Relaxed structures from a DFT study of the step O-H* + SiMe3(OMe) → O-SiMe2(OMe)* + CH4 on α-cristobalite SiO2(101) with 4.9 single silanols per nm²

They can include metastable forms, forms that only their symmetry keeps from distorting, and reference structures, such as a clean host or a free molecule. Many lattices were held, and may come from another functional. Learned potentials proposed many of the starting structures, and made any amorphous part.

A slab (3 C, 24 H, 65 O and 33 Si atoms), relaxed in r2SCAN+rVV10 with the first 40 atoms held:
125
Lattice="12.8567 0 0 -2.0524 12.6918 0 0 0 22" pbc="T T F"
H 7.08 2.814 4.75
H 3.353 5.987 4.75
H -0.375 9.16 4.75
H 8.755 12.333 4.75
H 1.73 0.184 5.224
H 10.859 3.357 5.224
H 7.132 6.53 5.224
H 3.405 9.703 5.224
O 5.86 1.102 6.082
Si 6.589 2.542 6.105
O 2.133 4.275 6.082
Si 2.862 5.715 6.105
O 11.262 7.448 6.082
Si -0.866 8.888 6.105
O 7.535 10.621 6.082
Si 8.264 12.061 6.105
O 9.266 0.518 6.524
O 5.539 3.691 6.524
O 1.812 6.864 6.524
O 10.942 10.037 6.524
Si 2.254 0.294 6.593
O 0 2.816 6.648
Si 11.383 3.467 6.593
O 9.129 5.989 6.648
Si 7.656 6.64 6.593
O 5.402 9.162 6.648
Si 3.929 9.813 6.593
O 1.675 12.335 6.648
O 2.383 1.84 7.04
O 11.512 5.013 7.04
O 7.785 8.186 7.04
O 4.058 11.358 7.04
Si 5.232 0.017 7.095
Si 1.505 3.19 7.095
Si 10.634 6.363 7.095
Si 6.907 9.536 7.095
O 7.806 2.577 7.164
O 4.078 5.75 7.164
O 0.351 8.923 7.164
O 9.48 12.096 7.164
Si 9.109 1.722 7.598
O 10.41 2.678 7.615
Si 5.377 4.892 7.607
O 6.681 5.847 7.617
Si 1.644 8.065 7.598
O 2.954 9.013 7.62
Si 10.78 11.239 7.6
O -0.772 12.192 7.617
O 5.282 0.632 8.585
O 1.559 3.838 8.57
O 10.667 7.01 8.571
O 6.908 10.14 8.598
O 8.941 1.146 9.097
O 5.185 4.321 9.109
O 1.375 7.493 9.084
O 10.572 10.672 9.097
O 0.154 2.115 9.949
Si 4.647 0.35 10.038
Si 0.91 3.545 10.01
O 9.218 5.341 9.974
Si 10.017 6.749 10.021
O 1.834 11.612 10.011
O 5.497 8.492 10.089
Si 6.307 9.895 10.079
O 3.601 1.536 10.372
O -0.137 4.72 10.365
O 9.01 7.952 10.388
O 5.308 11.112 10.459
Si 9.458 1.377 10.614
Si 5.68 4.495 10.644
Si 1.928 7.624 10.596
Si -1.746 10.853 10.613
O 3.397 6.971 10.673
O 10.925 0.747 10.848
O 7.162 3.887 10.841
O -0.277 10.205 10.762
O 9.578 2.943 10.986
O -1.599 12.413 11.019
Si 12.475 1.099 11.1
O 2.071 3.554 11.137
Si 8.699 4.295 11.103
O 5.778 6.05 11.075
O 11.193 6.73 11.132
Si 4.891 7.399 11.129
O 2.082 9.171 11.057
Si 1.256 10.565 11.111
O 5.806 0.391 11.167
O 7.494 9.909 11.175
Si 3.382 2.677 11.501
Si -0.363 5.849 11.504
Si 8.831 9.073 11.549
O 8.411 0.624 11.58
O 4.656 3.667 11.59
O 0.922 6.833 11.591
O 10.084 10.095 11.596
Si 5.114 12.291 11.551
O -0.17 1.814 12.555
O 8.86 4.971 12.577
O 4.945 7.953 12.648
O 1.42 11.234 12.586
H 0.735 1.778 12.898
O 3.036 1.949 12.923
H 9.764 5.049 12.912
O -0.7 5.13 12.926
H 4.355 8.683 12.905
H 3.335 1.035 13.009
H -0.437 4.205 13.012
O 8.713 8.392 13.012
O 4.969 11.688 13.029
H 8.36 7.497 13.053
H 2.085 10.78 13.143
O 3.402 9.893 13.979
H 2.033 8.421 14.384
H 6.449 9.412 14.44
Si 4.58 11.002 14.44
C 2.815 8.97 14.911
H 4.99 0.025 15.099
C 6.033 10.126 15.157
H 3.568 8.263 15.268
H 6.82 10.845 15.404
C 3.81 12.25 15.566
H 6.577 0.354 15.799
H 2.372 9.502 15.758
H 5.78 9.587 16.075
H 3.491 11.808 16.514

A slab (3 C, 24 H, 65 O and 33 Si atoms), relaxed in rev-vdW-DF2 with the first 40 atoms held:
125
Lattice="12.8567 0 0 -2.0524 12.6918 0 0 0 22" pbc="T T F"
H 7.08 2.814 4.75
H 3.353 5.987 4.75
H -0.375 9.16 4.75
H 8.755 12.333 4.75
H 1.73 0.184 5.224
H 10.859 3.357 5.224
H 7.132 6.53 5.224
H 3.405 9.703 5.224
O 5.86 1.102 6.082
Si 6.589 2.542 6.105
O 2.133 4.275 6.082
Si 2.862 5.715 6.105
O 11.262 7.448 6.082
Si -0.866 8.888 6.105
O 7.535 10.621 6.082
Si 8.264 12.061 6.105
O 9.266 0.518 6.524
O 5.539 3.691 6.524
O 1.812 6.864 6.524
O 10.942 10.037 6.524
Si 2.254 0.294 6.593
O 0 2.816 6.648
Si 11.383 3.467 6.593
O 9.129 5.989 6.648
Si 7.656 6.64 6.593
O 5.402 9.162 6.648
Si 3.929 9.813 6.593
O 1.675 12.335 6.648
O 2.383 1.84 7.04
O 11.512 5.013 7.04
O 7.785 8.186 7.04
O 4.058 11.358 7.04
Si 5.232 0.017 7.095
Si 1.505 3.19 7.095
Si 10.634 6.363 7.095
Si 6.907 9.536 7.095
O 7.806 2.577 7.164
O 4.078 5.75 7.164
O 0.351 8.923 7.164
O 9.48 12.096 7.164
Si 9.11 1.717 7.62
O 10.42 2.678 7.647
Si 5.378 4.887 7.629
O 6.69 5.848 7.649
Si 1.645 8.06 7.62
Si 10.78 11.234 7.622
O -0.762 12.192 7.648
O 2.964 9.013 7.652
O 5.288 0.64 8.598
O 1.562 3.848 8.581
O 10.67 7.022 8.582
O 6.912 10.15 8.61
O 8.927 1.13 9.125
O 5.172 4.303 9.138
O 1.359 7.475 9.113
O 10.553 10.658 9.126
O 0.153 2.101 9.968
Si 0.9 3.55 10.028
O 9.218 5.328 9.99
Si 10.008 6.755 10.038
O 1.828 11.597 10.024
Si 4.637 0.351 10.055
O 5.496 8.477 10.103
Si 6.298 9.899 10.098
O 3.567 1.539 10.379
O -0.17 4.724 10.374
O 8.976 7.955 10.4
O 5.274 11.116 10.471
Si 9.466 1.357 10.65
Si 1.935 7.599 10.63
Si -1.742 10.83 10.65
Si 5.689 4.473 10.681
O 3.407 6.917 10.692
O -0.272 10.147 10.781
O 10.934 0.691 10.875
O 7.175 3.835 10.869
O 9.625 2.931 11.029
Si 12.487 1.081 11.138
Si 8.714 4.278 11.14
O 5.818 6.036 11.12
O 2.121 9.153 11.098
Si 1.263 10.544 11.143
O -1.556 12.396 11.065
O 5.785 0.413 11.212
O 2.059 3.582 11.176
O 11.182 6.761 11.17
Si 4.901 7.381 11.165
O 7.479 9.937 11.218
Si 3.363 2.671 11.538
Si -0.383 5.845 11.542
O 8.41 0.62 11.638
O 4.66 3.65 11.649
Si 8.81 9.066 11.592
Si 5.096 12.288 11.592
O 0.926 6.816 11.652
O 10.083 10.083 11.657
O -0.169 1.81 12.604
O 8.866 4.969 12.623
O 1.416 11.228 12.627
O 4.94 7.942 12.694
H 0.749 1.776 12.947
H 3.287 0.994 13.034
O 2.991 1.923 12.959
H -0.482 4.168 13.039
H 9.781 5.022 12.967
O -0.749 5.105 12.963
H 4.325 8.665 12.956
H 8.385 7.432 13.073
O 8.671 8.363 13.057
O 4.95 11.667 13.073
H 2.079 10.76 13.198
O 3.378 9.869 14.053
H 2.006 8.386 14.465
H 6.458 9.4 14.507
Si 4.57 10.994 14.508
C 2.782 8.956 14.998
H 4.974 0.042 15.151
C 6.037 10.12 15.227
H 3.539 8.254 15.384
H 6.825 10.851 15.472
C 3.796 12.262 15.628
H 2.317 9.503 15.835
H 6.574 0.367 15.861
H 5.784 9.58 16.154
H 3.469 11.822 16.584

A slab (3 C, 24 H, 65 O and 33 Si atoms), relaxed in PBEsol with the first 40 atoms held:
125
Lattice="12.8567 0 0 -2.0524 12.6918 0 0 0 22" pbc="T T F"
H 7.08 2.814 4.75
H 3.353 5.987 4.75
H -0.375 9.16 4.75
H 8.755 12.333 4.75
H 1.73 0.184 5.224
H 10.859 3.357 5.224
H 7.132 6.53 5.224
H 3.405 9.703 5.224
O 5.86 1.102 6.082
Si 6.589 2.542 6.105
O 2.133 4.275 6.082
Si 2.862 5.715 6.105
O 11.262 7.448 6.082
Si -0.866 8.888 6.105
O 7.535 10.621 6.082
Si 8.264 12.061 6.105
O 9.266 0.518 6.524
O 5.539 3.691 6.524
O 1.812 6.864 6.524
O 10.942 10.037 6.524
Si 2.254 0.294 6.593
O 0 2.816 6.648
Si 11.383 3.467 6.593
O 9.129 5.989 6.648
Si 7.656 6.64 6.593
O 5.402 9.162 6.648
Si 3.929 9.813 6.593
O 1.675 12.335 6.648
O 2.383 1.84 7.04
O 11.512 5.013 7.04
O 7.785 8.186 7.04
O 4.058 11.358 7.04
Si 5.232 0.017 7.095
Si 1.505 3.19 7.095
Si 10.634 6.363 7.095
Si 6.907 9.536 7.095
O 7.806 2.577 7.164
O 4.078 5.75 7.164
O 0.351 8.923 7.164
O 9.48 12.096 7.164
Si 9.113 1.721 7.615
O 10.418 2.68 7.635
Si 5.38 4.891 7.627
O 6.688 5.849 7.636
Si 1.645 8.063 7.614
O 2.961 9.013 7.64
Si 10.783 11.237 7.617
O -0.764 12.193 7.636
O 5.279 0.621 8.602
O 1.564 3.843 8.576
O 10.677 7.011 8.58
O 6.9 10.122 8.618
O 8.948 1.158 9.13
O 5.196 4.337 9.149
O 1.354 7.499 9.11
O 10.567 10.688 9.13
O 0.15 2.101 9.955
Si 0.898 3.545 10.016
O 9.177 5.35 9.972
Si 10 6.754 10.025
Si 4.64 0.342 10.063
Si 6.298 9.894 10.112
O 1.825 11.597 10.053
O 5.463 8.498 10.151
O 3.581 1.535 10.382
O -0.17 4.718 10.351
O 8.997 7.973 10.372
O 5.307 11.135 10.477
Si 1.896 7.615 10.637
Si 9.451 1.404 10.661
Si 5.662 4.514 10.706
O 3.367 6.949 10.711
Si 11.093 10.863 10.663
O -0.293 10.203 10.827
O 10.919 0.771 10.934
O 7.15 3.912 10.947
O 9.578 2.975 11.041
O 2.063 9.158 11.131
O -1.607 12.422 11.098
O 5.792 0.408 11.209
Si 12.48 1.126 11.158
O 2.056 3.58 11.157
Si 8.697 4.335 11.158
O 5.75 6.066 11.169
O 11.162 6.734 11.163
Si 4.846 7.416 11.209
O 7.481 9.919 11.223
Si 1.245 10.567 11.181
Si 3.354 2.671 11.525
Si -0.401 5.824 11.522
O 8.398 0.654 11.635
O 4.639 3.656 11.645
O 0.89 6.81 11.639
Si 8.815 9.056 11.581
Si 5.108 12.302 11.591
O 10.064 10.096 11.651
O -0.119 1.889 12.594
O 8.939 5.053 12.614
O 4.859 7.974 12.733
O 1.426 11.245 12.658
H 0.822 1.866 12.886
O 2.95 1.927 12.938
O -0.778 5.059 12.925
H 9.878 5.056 12.906
H 3.239 0.995 13.009
H -0.514 4.116 12.969
H 8.563 7.348 13.004
O 8.673 8.319 13.023
H 4.252 8.708 12.992
O 4.967 11.689 13.074
H 2.112 10.784 13.217
O 3.362 9.936 14.076
H 6.416 9.364 14.488
Si 4.594 11.028 14.511
H 1.961 8.515 14.59
C 2.781 9.075 15.066
H 5.067 0.123 15.186
C 6.032 10.105 15.21
H 3.53 8.356 15.441
H 6.851 10.807 15.443
C 3.877 12.305 15.648
H 6.687 0.381 15.883
H 2.372 9.66 15.91
H 5.769 9.58 16.145
H 3.546 11.865 16.605
